Simulation summary

Crystal	Space group	Case	Method	Remark	Largest ratio of power factor to scattering time at 300 K [×10¹⁰ W/(m K² s)]	Largest ratio of power factor to scattering time at 600 K [×10¹⁰ W/(m K² s)]	Largest ratio of power factor to scattering time at 900 K [×10¹⁰ W/(m K² s)]
monoclinic cesium hydrogen sulfate (CsHSO₄)	P2₁/c	hole transport	HSE06 + SOC	The holes are so heavy that they may hop rather than move in bands, which the calculation assumes	3.2	3.1	2.6